{"compound": "rhombohedral ZrTaC₂", "space_group": "R-3m, rhombohedral", "system": "dilute Cu impurity", "method": "r2SCAN", "solution energy of Cu [eV]": 2.30, "heat of solution of copper at its solubility limit [eV]": 2.30, "volume change per Cu solute atom [Å³]": 8.8, "solution enthalpy difference (at saturation minus from the element) [eV]": 0.00}
{"compound": "Ti2V4C5", "space_group": "P2/m", "system": "dilute Cu solute", "method": "r2SCAN", "solution energy of Cu [eV]": 2.13, "heat of solution of copper at its solubility limit [eV]": 2.13, "volume change per Cu solute atom [Å³]": 9.7, "solution enthalpy difference (at saturation minus from the element) [eV]": 0.00}
{"compound": "rhombohedral ordered Hf₀.₇₅Zr₀.₂₅C", "space_group": "R-3m, rhombohedral", "system": "dilute Cu impurity", "method": "r2SCAN", "solution energy of Cu [eV]": 2.13, "heat of solution of copper at its solubility limit [eV]": 2.16, "volume change per Cu solute atom [Å³]": 9.7, "solution enthalpy difference (at saturation minus from the element) [eV]": 0.03}
{"compound": "hexagonal Ti₃W₄C₇", "space_group": "P6₃/mmc, hexagonal", "system": "dilute Cu impurity", "method": "r2SCAN", "solution energy of Cu [eV]": 4.05, "heat of solution of copper at its solubility limit [eV]": 4.05, "volume change per Cu solute atom [Å³]": 0.0, "solution enthalpy difference (at saturation minus from the element) [eV]": 0.00}
{"compound": "WN", "space_group": "Pm-3m", "system": "dilute Cu solute", "method": "r2SCAN", "solution energy of Cu [eV]": 2.54, "heat of solution of copper at its solubility limit [eV]": 2.54, "volume change per Cu solute atom [Å³]": 6.3, "solution enthalpy difference (at saturation minus from the element) [eV]": 0.00}
{"compound": "rhombohedral Zr₂TaWC₄", "space_group": "R-3m, rhombohedral", "system": "dilute Cu impurity", "method": "r2SCAN", "solution energy of Cu [eV]": 1.96, "heat of solution of copper at its solubility limit [eV]": 1.96, "volume change per Cu solute atom [Å³]": 9.7, "solution enthalpy difference (at saturation minus from the element) [eV]": 0.00}
{"compound": "Hf", "space_group": "P6/mmm", "system": "dilute Cu solute", "method": "r2SCAN", "solution energy of Cu [eV]": 0.41, "heat of solution of copper at its solubility limit [eV]": 0.87, "volume change per Cu solute atom [Å³]": -8.1, "solution enthalpy difference (at saturation minus from the element) [eV]": 0.46}
{"compound": "TiTa5C2N", "space_group": "Cm", "system": "dilute Cu solute", "method": "r2SCAN", "solution energy of Cu [eV]": 2.60, "heat of solution of copper at its solubility limit [eV]": 2.75, "volume change per Cu solute atom [Å³]": -0.8, "solution enthalpy difference (at saturation minus from the element) [eV]": 0.15}
{"compound": "rhombohedral Ti₈C₃N₄", "space_group": "R-3m, rhombohedral", "system": "dilute Cu impurity", "method": "PBEsol", "solution energy of Cu [eV]": 3.13, "heat of solution of copper at its solubility limit [eV]": 3.13, "volume change per Cu solute atom [Å³]": 9.2, "solution enthalpy difference (at saturation minus from the element) [eV]": 0.00}
{"compound": "hexagonal Ta₃V₂Si₃B", "space_group": "P6₃/mcm, hexagonal", "system": "dilute Cu impurity", "method": "r2SCAN", "solution energy of Cu [eV]": 0.58, "heat of solution of copper at its solubility limit [eV]": 0.60, "volume change per Cu solute atom [Å³]": 0.2, "solution enthalpy difference (at saturation minus from the element) [eV]": 0.02}
{"compound": "Hf4TiC4N", "space_group": "C2/m", "system": "dilute Cu solute", "method": "r2SCAN", "solution energy of Cu [eV]": 2.46, "heat of solution of copper at its solubility limit [eV]": 2.46, "volume change per Cu solute atom [Å³]": 8.6, "solution enthalpy difference (at saturation minus from the element) [eV]": 0.00}
{"compound": "V2CN", "space_group": "P63/mmc", "system": "dilute Cu solute", "method": "r2SCAN", "solution energy of Cu [eV]": 2.90, "heat of solution of copper at its solubility limit [eV]": 2.90, "volume change per Cu solute atom [Å³]": 1.3, "solution enthalpy difference (at saturation minus from the element) [eV]": 0.00}
{"compound": "orthorhombic HfTaNbC₃", "space_group": "Imm2, orthorhombic", "system": "dilute Cu impurity", "method": "r2SCAN", "solution energy of Cu [eV]": 3.08, "heat of solution of copper at its solubility limit [eV]": 3.08, "volume change per Cu solute atom [Å³]": 8.5, "solution enthalpy difference (at saturation minus from the element) [eV]": 0.00}
{"compound": "tetragonal Al₃Si₁₁C₁₀N₄", "space_group": "P-4m2, tetragonal", "system": "dilute Cu impurity", "method": "PBEsol", "solution energy of Cu [eV]": -0.22, "heat of solution of copper at its solubility limit [eV]": -0.07, "volume change per Cu solute atom [Å³]": 4.0, "solution enthalpy difference (at saturation minus from the element) [eV]": 0.16}
{"compound": "orthorhombic TiFeB₆", "space_group": "Pmn2₁, orthorhombic", "system": "dilute Cu impurity", "method": "r2SCAN", "solution energy of Cu [eV]": 1.30, "heat of solution of copper at its solubility limit [eV]": 1.30, "volume change per Cu solute atom [Å³]": 0.1, "solution enthalpy difference (at saturation minus from the element) [eV]": 0.00}
{"compound": "VMnB8", "space_group": "P21212", "system": "dilute Cu solute", "method": "r2SCAN", "solution energy of Cu [eV]": 1.76, "heat of solution of copper at its solubility limit [eV]": 1.76, "volume change per Cu solute atom [Å³]": -0.6, "solution enthalpy difference (at saturation minus from the element) [eV]": 0.00}
{"compound": "monoclinic TiTaN", "space_group": "P2₁/m, monoclinic", "system": "dilute Cu impurity", "method": "r2SCAN", "solution energy of Cu [eV]": 2.27, "heat of solution of copper at its solubility limit [eV]": 2.44, "volume change per Cu solute atom [Å³]": -0.1, "solution enthalpy difference (at saturation minus from the element) [eV]": 0.17}
{"compound": "hexagonal Ta₃WN₄", "space_group": "P-6m2, hexagonal", "system": "dilute Cu impurity", "method": "PBEsol", "solution energy of Cu [eV]": -0.10, "heat of solution of copper at its solubility limit [eV]": -0.10, "volume change per Cu solute atom [Å³]": -0.9, "solution enthalpy difference (at saturation minus from the element) [eV]": 0.00}
{"compound": "Hf2ZrNbMoC5", "space_group": "P63mc", "system": "dilute Cu solute", "method": "r2SCAN", "solution energy of Cu [eV]": 2.59, "heat of solution of copper at its solubility limit [eV]": 2.59, "volume change per Cu solute atom [Å³]": 9.8, "solution enthalpy difference (at saturation minus from the element) [eV]": 0.00}
{"compound": "trigonal Zr₃Ta₈C₇", "space_group": "P-3m1, trigonal", "system": "dilute Cu impurity", "method": "r2SCAN", "solution energy of Cu [eV]": 3.04, "heat of solution of copper at its solubility limit [eV]": 3.04, "volume change per Cu solute atom [Å³]": -1.9, "solution enthalpy difference (at saturation minus from the element) [eV]": 0.00}
{"compound": "orthorhombic Hf₂BC", "space_group": "Cmcm, orthorhombic", "system": "dilute Cu impurity", "method": "r2SCAN", "solution energy of Cu [eV]": 0.73, "heat of solution of copper at its solubility limit [eV]": 1.07, "volume change per Cu solute atom [Å³]": 8.0, "solution enthalpy difference (at saturation minus from the element) [eV]": 0.34}
{"compound": "cubic Hf₃NbC₄", "space_group": "Pm-3m, cubic", "system": "dilute Cu impurity", "method": "r2SCAN", "solution energy of Cu [eV]": 2.75, "heat of solution of copper at its solubility limit [eV]": 2.75, "volume change per Cu solute atom [Å³]": 9.1, "solution enthalpy difference (at saturation minus from the element) [eV]": 0.00}
{"compound": "hexagonal W₃Mo₄C₅", "space_group": "P-6m2, hexagonal", "system": "dilute Cu impurity", "method": "r2SCAN", "solution energy of Cu [eV]": 1.66, "heat of solution of copper at its solubility limit [eV]": 1.66, "volume change per Cu solute atom [Å³]": -2.8, "solution enthalpy difference (at saturation minus from the element) [eV]": 0.00}
{"compound": "tetragonal ordered HfTa₀.₅Nb₀.₅C₂", "space_group": "I-4m2, tetragonal", "system": "dilute Cu impurity", "method": "r2SCAN", "solution energy of Cu [eV]": 3.18, "heat of solution of copper at its solubility limit [eV]": 3.18, "volume change per Cu solute atom [Å³]": 8.7, "solution enthalpy difference (at saturation minus from the element) [eV]": 0.00}